{"compound": "FeBi2ScO6", "space_group": "R3", "method": "r²SCAN", "magnetic moment per atom [μB/atom]": 0.50}
{"compound": "ordered Mn3Sn0.5Ge0.5", "space_group": "P4/mmm", "system": "+0.5% uniaxial strain along [100]", "method": "LDA", "remark": "not the ground state", "magnetic moment per atom [μB/atom]": 1.82}
{"compound": "TiAl2MnO6", "space_group": "R3", "system": "on the lattice of MnNi2TiO6", "method": "GGA-PBEsol", "magnetic moment per atom [μB/atom]": 0.50}
{"compound": "cochromite (Cr2CoO4)", "system": "-1.6% biaxial strain in the (001) plane", "method": "GGA-PBEsol", "magnetic moment per atom [μB/atom]": 1.27, "measured": "unstrained Cr2CoO4 (spinel, Fd-3m): saturation moment per atom = 0.0257 μB"}